According to DFT-r2SCAN, a (11-20) slab of trigonal Bi2Na5Cs (P3m1, No. 156) (thickness t = 10.9 Å) (remark: doubtful: it includes the strain energy of another functional's geometry) has a surface energy per unit area of 0.31 J m⁻².
According to DFT-PBEsol, a (11-20) slab of trigonal dihafnium nitride (P-3m1, No. 164) (thickness t = 14.4 Å) has a surface energy per unit area of 2.41 J m⁻².
According to DFT-r2SCAN, the (001) surface of MgIn2 (C2/c) (20.6 Å film) has a surface energy per unit area of 0.59 J m⁻².
According to DFT-HSE06, a (10-10) slab of trigonal SnPb2S2Se (P-3m1, No. 164) (thickness t = 10.9 Å) has a surface energy per unit area of 0.25 J m⁻².
At the DFT-HSE06 level, a (11-20) slab of trigonal TaHfCN (P3m1, No. 156) (thickness t = 4.6 Å) (remark: doubtful: it includes the strain energy of another functional's geometry) shows a surface energy per unit area of 3.29 J m⁻².
At the r2SCAN+rVV10 level, the (110) surface of NaCaCoH6 (F-43m) (9.8 Å film) (remark: doubtful: it includes the strain energy of another functional's geometry) shows a surface energy per unit area of 0.76 J m⁻².
At the MACE-MPA-0 (machine-learned potential) level, the (100) surface of ThRh2B2C (I4/mmm) (3.8 Å film) shows a surface energy per unit area of 1.86 J m⁻².
According to PET-OMat-S (machine-learned potential), the (11-20) surface of NdAgSn (P63mc) (4.7 Å film) has a surface energy per unit area of 0.92 J m⁻².
According to DFT-r2SCAN, a (0001) slab of rhombohedral WTa3 (R-3m, No. 166) (thickness t = 4.7 Å) has a surface energy per unit area of 3.17 J m⁻².
At the optPBE-vdW level, a (100) slab of tetragonal PdSrSi3 (I4mm, No. 107) (thickness t = 8.5 Å) (remark: doubtful: it includes the strain energy of another functional's geometry) shows a surface energy per unit area of 0.89 J m⁻².
According to r2SCAN+D3(BJ)-ATM+SOC, a (100) slab of tetragonal CuPdHfSi2 (I-4m2, No. 119) (thickness t = 7.5 Å) (remark: doubtful: it includes the strain energy of another functional's geometry) has a surface energy per unit area of 2.17 J m⁻².
At the DFT-r2SCAN level, a (010) slab of orthorhombic Ga3NAsSb (Imm2, No. 44) (thickness t = 5.9 Å) shows a surface energy per unit area of 0.53 J m⁻².
According to DFT-PBEsol, a (001) slab of monoclinic NbBa2Li3N4 (C2/c, No. 15) (thickness t = 4.8 Å) has a surface energy per unit area of 0.79 J m⁻².
According to DFT-PBEsol, a (0001) slab of rhombohedral Pt3MnSb8 (R-3, No. 148) (thickness t = 3.7 Å) (remark: not the ground state) has a surface energy per unit area of 0.67 J m⁻².
At the MACE-MPA-0 (machine-learned potential) level, a (001) slab of orthorhombic NiMoB2 (Pnma, No. 62) (thickness t = 8.9 Å) shows a surface energy per unit area of 2.60 J m⁻².
According to DFT-r2SCAN, a (0001) slab of rhombohedral Mo3Ta2 (R-3m, No. 166) (thickness t = 9.3 Å) has a surface energy per unit area of 3.67 J m⁻².